First-principles data

* glassy (SnO$_{2}$)$_{0.51}$(ZnO)$_{0.49}$: r²SCAN+rVV10 (remark: a learned potential made the glass; this method failed its lab check; its conductivities tend to be low) Allen-Feldman thermal conductivity (600 K) 0.922 W/(m K)
* amorphous Si79Mg16Ta5 oxide: a learned potential density 2.571 g/cm³, number density 68.273 atoms/nm³, mean coordination of the cations 4.128